{"formula": "LaIn2BiSe4", "sg": "P2/m", "case": "neutral indium vacancy defect (VIn) (site 2 of 2), pure-element reservoirs, 32-atom supercell", "xc": "DFT (LDA)", "remark": "doubtful: it includes the strain energy of another functional's geometry", "formation enthalpy [eV]": 0.8}
{"formula": "Sc2NiAl8", "sg": "P4/mmm", "case": "neutral nickel self-interstitial (Ni_i), pure-element reservoirs, 44-atom supercell", "xc": "DFT (PBEsol)", "formation enthalpy [eV]": -0.5}
{"formula": "Pb6SSe3Te2", "sg": "P4mm", "case": "neutral selenium-on-tellurium antisite defect (SeTe) (site 1 of 2), pure-element reservoirs, 24-atom supercell", "xc": "rev-vdW-DF2", "remark": "doubtful: it includes the strain energy of another functional's geometry", "formation enthalpy [eV]": -0.4}
{"formula": "BaSrTiSe4", "sg": "P21/m", "case": "neutral barium vacancy defect (VBa), pure-element reservoirs, 28-atom supercell", "xc": "r2SCAN+D3(BJ)-ATM+SOC", "remark": "doubtful: it includes the strain energy of another functional's geometry", "formation enthalpy [eV]": 7.6}
{"formula": "YMnPt6", "sg": "P4/mmm", "case": "neutral interstitial hydrogen atom (H_i), pure-element reservoirs, 32-atom supercell", "xc": "DFT (PBEsol)", "formation enthalpy [eV]": 0.0}
{"formula": "Mn3Ir", "sg": "Pm-3m", "case": "neutral manganese-on-iridium antisite defect (MnIr), 32-atom simulation cell, Mn-rich chemical potentials", "xc": "DFT (r2SCAN)", "formation enthalpy [eV]": 1.1}
{"formula": "Ti3VC2P2", "sg": "P3m1", "case": "neutral phosphorus-on-carbon antisite defect (P_C) (next to 3 Ti and 3 V), pure-element reservoirs, 32-atom supercell", "xc": "DFT (r2SCAN)", "formation enthalpy [eV]": 0.4}
{"formula": "Zr2Ti2VC5", "sg": "R-3m", "case": "neutral titanium vacancy defect (Va_Ti), pure-element reservoirs, 40-atom supercell", "xc": "DFT (PBEsol)", "formation enthalpy [eV]": 8.5}
{"formula": "Mg3Au2In", "sg": "Pmc21", "case": "neutral gold vacancy defect (VAu) (next to 1 In and 8 Mg), pure-element reservoirs, 24-atom supercell", "xc": "DFT (r2SCAN)", "formation enthalpy [eV]": 1.7}
{"formula": "La4InGe", "sg": "P21/m", "case": "neutral lanthanum self-interstitial (La_i), pure-element reservoirs, 24-atom supercell", "xc": "DFT (r2SCAN)", "formation enthalpy [eV]": 0.7}
{"formula": "NbW3S3Se5", "sg": "Pm", "case": "neutral sulfur vacancy defect (VS) (site 2 of 3), pure-element reservoirs, 24-atom supercell", "xc": "hybrid DFT (HSE06)", "remark": "doubtful: it includes the strain energy of another functional's geometry", "formation enthalpy [eV]": 3.6}
{"formula": "ordered W1.5Mo1.5Ni", "sg": "P4mm", "case": "neutral tungsten vacancy defect (VW) (next to 4 Mo, 4 Ni and 4 W), pure-element reservoirs, 32-atom supercell", "xc": "BLYP", "remark": "doubtful: it includes the strain energy of another functional's geometry", "formation enthalpy [eV]": 1.0}
{"formula": "SrRh2O6", "sg": "P-31m", "case": "neutral strontium self-interstitial (Sr_i), pure-element reservoirs, 27-atom supercell", "xc": "r2SCAN+D3(BJ)-ATM", "formation enthalpy [eV]": -4.8}
{"formula": "Ge15Si", "sg": "Cm", "case": "neutral Ge vacancy (site 13 of 15), 64-atom cell, Ge-rich", "xc": "DFT (r2SCAN)", "remark": "doubtful: the k-mesh, or the interpolation on it, may be too coarse", "formation enthalpy [eV]": 2.7}
{"formula": "Tl2Cu2SnSe4", "sg": "Fmm2", "case": "neutral thallium-on-tin antisite defect (TlSn), pure-element reservoirs, 36-atom supercell", "xc": "r2SCAN+rVV10", "remark": "doubtful: it includes the strain energy of another functional's geometry", "formation enthalpy [eV]": 0.8}
{"formula": "MgY2Pd3Al4", "sg": "P-4m2", "case": "neutral yttrium vacancy defect (VY), pure-element reservoirs, 40-atom supercell", "xc": "PET-OMAD-S (machine-learned potential)", "formation enthalpy [eV]": 3.6}
{"formula": "ordered W0.25Mo0.75Ru3", "sg": "P-6m2", "case": "neutral molybdenum-on-ruthenium antisite defect (MoRu) (next to 3 Mo, 8 Ru and 1 W), pure-element reservoirs, 48-atom supercell", "xc": "DFT (PBEsol)", "formation enthalpy [eV]": 0.5}
{"formula": "ordered In0.2Ga0.6Al0.2N", "sg": "Imm2", "case": "neutral nitrogen vacancy defect (VN) (site 1 of 5), pure-element reservoirs, 50-atom supercell", "xc": "DFT (PBEsol)", "formation enthalpy [eV]": 4.3}
{"formula": "Mg3Pt2Au", "sg": "P4/mmm", "case": "neutral gold vacancy defect (VAu), pure-element reservoirs, 54-atom supercell", "xc": "rev-vdW-DF2", "remark": "doubtful: it includes the strain energy of another functional's geometry", "formation enthalpy [eV]": 1.1}
{"formula": "Y5Ga2Sn", "sg": "Fmmm", "case": "neutral yttrium vacancy defect (VY) (3-fold site), pure-element reservoirs, 32-atom supercell", "xc": "r2SCAN+SOC", "remark": "doubtful: it includes the strain energy of another functional's geometry", "formation enthalpy [eV]": 2.2}
{"formula": "Na2BiInSe4", "sg": "P2/m", "case": "neutral bismuth-on-sodium antisite defect (BiNa) (site 1 of 2), pure-element reservoirs, 32-atom supercell", "xc": "DFT (PBEsol)", "formation enthalpy [eV]": 2.1}
{"formula": "Ga7P6As", "sg": "R3m", "case": "neutral phosphorus-on-gallium antisite defect (PGa) (site 2 of 7), pure-element reservoirs, 42-atom supercell", "xc": "PET-MAD-S 1.6 (machine-learned potential)", "formation enthalpy [eV]": 2.8}
{"formula": "Fe6Al2B", "sg": "P-62m", "case": "neutral iron vacancy defect (VFe) (14-fold site), pure-element reservoirs, 27-atom supercell", "xc": "DFT (PBEsol)", "formation enthalpy [eV]": 2.1}
{"formula": "Ta2Ni5", "sg": "C2/c", "case": "neutral Ta interstitial, 28-atom cell, Ni-rich", "xc": "hybrid DFT (HSE06)", "remark": "doubtful: it includes the strain energy of another functional's geometry", "formation enthalpy [eV]": 5.4}